Calculated properties

Compound & System & Method & Remark & Result \\
\hline
a shorted capacitor of polar (Pca21) Hf0.5Zr0.5O2 (001) between Mo(110) electrodes & 8 cation planes thick, ordered alloy, bcc Mo strained to fit the film, abrupt single-domain model, polarization counted from cubic fluorite, polarized from bottom to top, with one added H atom between cation planes 2 and 3 from the bottom, one per 79 Å², neutral cell, planes counted from the interface that the polarization points away from & r²SCAN+rVV10 & not checked against measurements & mean cation Bader charge in cation plane 7 2.66 e; mean cation Bader charge in cation plane 8 2.26 e \\
Cl on O's site in amorphous Ga2O3 & at an O site originally bonded to Ga at 1.90 Å, Ga at 1.90 Å, Ga at 1.98 Å & HSE & a learned potential made the glass; not checked against measurements; one site in one model & Fermi level, counted upwards from the conduction band minimum, at which the ion takes two electrons and parts into a neutral O vacancy and a distant ion (charge +1) -0.21 eV \\
bare Si0.5Ge0.5(100), with buckled dimers (p(2×2)) & etch step ClF3(g) → ClF (near the surface, with no covalent bond to it) + F (on 1 Ge) + F (on 1 Si) (ClF3 breaking its Cl-F bond), 1.22 nm² cell & r²SCAN+rVV10 & its k-points omit Γ, so the gap may be too wide; one random arrangement of the alloy & highest occupied level of the slab (before the step, relative to vacuum) -5.29 eV; lowest unoccupied level of the slab (before the step, relative to vacuum) -4.72 eV \\
reaction Ir(C2H4)2(acac)* → Ir(C2H4)(acac)* + C2H4* on Ir(211) precovered with 2.2 B per nm² & 1.82 nm² cell, acac: acetylacetonate & rev-vdW-DF2 & this method missed its lab check on clean surfaces' barriers; DFT didn't follow the whole path & energy of the transition state relative to the gas-phase reactant -2.90 eV \\
a-In-Zn-O (cation ratio In:Zn = 1:1) & In atom (bonded to 5 O; 2.95 Å from the defect) at an O vacancy with one H 2.3 Å away (charge -1; as H on metal; the missing O was bonded to 1 In and 3 Zn; the metals nearest to the vacant site are In at 1.9 Å, Zn at 2.0 Å, Zn at 2.2 Å, Zn at 2.2 Å and In at 3.0 Å) & r²SCAN & such values missed their lab check, which had only other elements; a learned potential made the glass; it may ionize in a larger cell; metals trap two of the electrons, and in HSE06 such forms are almost never as stable as charge +1 & quadrupole coupling C_Q of ¹¹⁵In 271 MHz; field-gradient asymmetry η 0.16 \\
single O vacancy in the near-interface region of an amorphous Al2O3/(-201)-oriented β-Ga2O3 structure & d_int = 1.4 Å (in a-Al2O3, from interface #1) & TASK & one site in one model; a lower structure may be missing; the same calculation in HSE06 missed its lab check & transition level above valence band of β-Ga2O3 (+2/0) 3.24 eV \\
TiN(001)/m-ZrO2(010)/TiN(001) (+5.5 O/nm²) & Zr atom (bonded to 6 O at 2.02 to 2.27 Å and 1 Cl at 2.57 Å; bonded to the added Cl; 3.5 Å into the monoclinic ZrO2(010) from the electrode's outer plane) at interstitial Cl (2.3 Å into the monoclinic ZrO2(010) from the electrode's outer plane) in a stack & r²SCAN ΔSCF & atoms' shifts narrowly missed their lab check; one small model of the interface; a final state screened by an electron from the metal, up to 1 eV under the poorly screened one; the oxide's binding energies are probably too high & difference of the Zr 3d binding energy from that of gaseous ZrF4 (the solid's counted from the Fermi level, and the gas's from the vacuum level) -9.44 eV \\
thermal ALD of Co on Co(0001) from Co(CH2CHCH2)(CO)3, then NH3 & doses: 10 Pa for 2 s then 100 Pa for 10 s, with 5 s purges & a mean-field microkinetic model on optB88-vdW//rev-vdW-DF2 (worse than guessing on published processes) & this model missed its lab check; the model has no sink for the precursor's carbon, so any that stays limits growth; saturation is unsure, as dense layers rebuild the surface; no growth of Co, with solid C favoured; that may be false, as this functional puts deposition too far uphill & net Co growth per cycle (100 °C) 0.00 atoms/nm²; net Co growth per cycle (200 °C) 0.00 atoms/nm² \\
monoclinic zirconia & Ge_Zr–Ge_Zr, charge +1, spin 1/2, about Ci symmetry, nucleus: Zr with 7 O at 2.04 to 2.29 Å, 4.81 Å from the atom with the most spin, mean of 2 alike & DD-PBE0 on HSE06 geometries & the isotropic part lacks core polarization & axial ⁹¹Zr hyperfine coupling b (A∥ = a + 2b) -0.02 MHz \\
bare (101) surface of anatase TiO2 & reaction ZnEt* → Zn* + Et* (further dissociation; following ZnEt2 → ZnEt* + Et*; the grafted Zn is bonded to two O of the surface), cell cross-section 1.16 nm² parallel to the surface & r²SCAN+rVV10 & - & Bader charge of the reacting O atom at the transition state -1.25 e; Bader charge of the reacting Ti atom at the transition state 2.23 e; Bader charge of the reacting Zn atom at the transition state 1.29 e; Bader charge of the reacting C atom at the transition state -0.32 e \\
amorphous Hf2Si2O5N2 & reaction Si-O + HBr → Si-Br + H-O of one molecule with one Si-O bond, at one 1.67 Å bond picked as typical, with the attacked Si bonded to 2 O and 2 N, and the leaving O to 2 Si at an angle of 129° to the bond & PBE0-D3(BJ) on r²SCAN+rVV10 geometries & not checked against measurements; a learned potential made the glass; other bonds change too; the search is unsure in glasses with a metal & energy of the molecule beside the bond before it reacts (relative to the free gas and the empty glass) 1.79 eV \\
the gas-phase ligand exchange MoH3Cl2 + AlH3 → MoH4Cl + AlH2Cl & - & collision-limit rate theory on PW6B95-D3(BJ)//ωB97X-D3(BJ) & not checked against measurements; no saddle was found, and the real rate may be far lower; the pair may lose H2 instead; one step's saddle wasn't found in DFT; the pair may be trapped as a complex & log10 of an upper bound on the rate constant in cm³ molecule⁻¹ s⁻¹ (100 °C, high-pressure limit) -9.4; log10 of an upper bound on the rate constant in cm³ molecule⁻¹ s⁻¹ (200 °C, high-pressure limit) -9.3; log10 of an upper bound on the rate constant in cm³ molecule⁻¹ s⁻¹ (300 °C, high-pressure limit) -9.3; log10 of an upper bound on the rate constant in cm³ molecule⁻¹ s⁻¹ (400 °C, high-pressure limit) -9.3 \\